Calculated properties

RPBE on rescaled r2SCAN geometries run on Ru [P63/mmc], Ti-Cl pair (Ti on Ru's site and Cl off-centre on a vacant Ru site), 96-site supercell, 3.71 Å apart, on lattice sites 4.27 Å apart, sharing 3 host neighbours, Cl beside 3 Ru (remark: the same calculation in r2SCAN missed its lab check on indium's pairs in Cu and Ag; may include binding to the vacancy beside Cl) finished: pair binding energy (positive when binding is favorable) = -0.030 eV
r²SCAN run on Mo [Im-3m], Cl-F pair (Cl on Mo's site and F off-centre on a vacant Mo site), 108-site supercell, 3.09 Å apart, on lattice sites 4.46 Å apart, sharing 3 host neighbours, F beside 5 Mo (remark: this method missed its lab check on indium's pairs in Cu and Ag; may include binding to the vacancy beside F; the interaction reaches far, so further shells and periodic images may matter) finished: pair binding energy (positive when binding is favorable) = 0.092 eV